formula & symmetry & functional & result \\
\hline
NaMn$_5$S$_8$ (sodium manganese sulfide) & No. 1 & r²SCAN & distance to the next valence band of its spin 0.02 eV \\
Rb3Ag2F9 & P-3m1 & r²SCAN & energy above hull 26 meV/atom \\